At the PET-OMAD-S (machine-learned potential) level, HfPt2Se3S2Te (Cm) (remark: doubtful: it includes the strain energy of another functional's geometry) shows an alloy formation enthalpy from the Cm parent compounds HfPt$_2$Se$_5$Te and HfPt$_2$S$_5$Te of -5.271 meV atom⁻¹.